Simulation summary

Within HSE06-D3(BJ)//r2SCAN+rVV10, the etch step (*Si)2(*SiH)CH + HCl(g) → (*Si)(*SiH)CH2 + *SiCl (HCl breaking the C-Si back bond; C in place of the reacting Si atom) on H/Si(100)-(2×1) with H-Si-Si-H dimers (computational cell spanning 1.18 nm² in the surface plane) (remark: not checked against measurements) is found to have a ΔE_ads prior to reaction (< 0 when bound) of -0.28 eV and a ΔE (separated reactants → product) of -0.38 eV. Within HSE06-D3(BJ)//r2SCAN+rVV10, the reaction O-Hf(MeCp)2(OMe)* + NH3 → O-Hf(MeCp)2(NH2)* + MeOH (co-reactant's ligand exchange; following O-H* + Hf(MeCp)2Me(OMe) → O-Hf(MeCp)2(OMe)* + CH4; the grafted Hf is bonded to one O of the surface) on α-cristobalite SiO2(101) with 4.9 single silanols per nm² (1.63 nm² cell) (remark: not checked against measurements) is found to have an adsorption energy of the reactant before it reacts (negative values mean binding) of -0.50 eV, a ΔE_rxn from the separated reactants to the separated products of 0.71 eV, a reaction energy from separated reactants to separated products, best site found of 0.62 eV, a reaction energy to the adsorbed product state, referenced to the separated reactants, before desorption of 0.10 eV and an energy of desorption of the gaseous product of 0.62 eV.